First-principles data

We ran r²SCAN on RuCuAl4 (space group C2/m) (ε_[100] = -1.5%, uniaxial) and found that its density of states within about 0.2 eV of the Fermi level is 0.194 states/eV per atom, its energy relative to the unstrained cell is 2.359 meV/atom and its uniaxial stress, positive in tension is -3.429 GPa.

When WRu2Zn (space group P4/mmm) is calculated with LDA, the density of states within about 0.2 eV of the Fermi level is 0.529 states/eV per atom and the mean Fermi velocity is 3.916 10⁵ m/s.

When PtIn4 (space group Im-3m) is calculated with optB88-vdW (remark: doubtful), the density of states within about 0.2 eV of the Fermi level is 0.588 states/eV per atom.

We ran GGA-PBEsol on Au4Ag4Ge (space group I4/mmm) and found that its density of states within about 0.2 eV of the Fermi level is 0.297 states/eV per atom.

We ran LAK on HfRu3C (space group Pm-3m) and found that its density of states within about 0.2 eV of the Fermi level is 0.260 states/eV per atom.

When HfN (space group P63/mmc) (-2.25% uniaxial strain along [0001], other dimensions held) is calculated with LDA, the density of states within about 0.2 eV of the Fermi level is 0.240 states/eV per atom.

When ScPdNS (space group P4/mmm) is calculated with r²SCAN+SOC, the density of states within about 0.2 eV of the Fermi level is 0.250 states/eV per atom.

We ran GGA-PBEsol on In3GaNSb3 (space group Pm) and found that its density of states within about 0.2 eV of the Fermi level is 0.153 states/eV per atom.

When AlW4Mo5 (space group P4/mmm) is calculated with MS-PBEl (remark: doubtful), the density of states within about 0.2 eV of the Fermi level is 0.670 states/eV per atom.

We ran LDA on Pd3Ag2Bi (space group Cmmm) (fixed Pd3Ag2Sn cell) and found that its density of states within about 0.2 eV of the Fermi level is 0.461 states/eV per atom.

We ran SOGGA on Ca2MgAuN (space group P4/mmm) and found that its density of states within about 0.2 eV of the Fermi level is 0.527 states/eV per atom, its shear modulus (Hill average) is 37.32 GPa, its Young's modulus (Hill average) is 94.51 GPa, its elastic constant C11 is 128.9 GPa, its elastic constant C12 is 25.68 GPa and its elastic constant C13 is 41.36 GPa.

We ran GGA-PBEsol on ScRuCuSn (space group F-43m) and found that its density of states within about 0.2 eV of the Fermi level is 0.680 states/eV per atom, its mean Fermi velocity is 4.246 10⁵ m/s, its shear modulus (Hill average) is 39.16 GPa, its Young's modulus (Hill average) is 108.0 GPa, its elastic constant C11 is 170.4 GPa and its elastic constant C12 is 136.8 GPa.